1. C at the grain boundary of a Σ13 (431)[-111] symmetric tilt bicrystal of bcc Mo, 0.99 solute atoms per nm²: DFT-r2SCAN (remark: this method missed its lab check) segregation energy from its most stable site in bulk Mo (negative if bound) (most stable site) -1.77 eV